First-principles data

Q: What does vdW-DF-cx give for Cu₂In₂HfSnO₈ (Imm2) (remark: doubtful: it includes the strain energy of another functional's geometry)?
A: The energy of mixing from CuInSnO4 and CuInHfO4 in the Imma structure is 62.30 meV/atom.